Ca2SiGeO6 in Fm-3m; HISS (remark: doubtful: the cell and its end members may not have kept one structure); mixing enthalpy with respect to Pm-3m CaSiO3 and Pm-3m CaGeO3: 1.152 meV/atom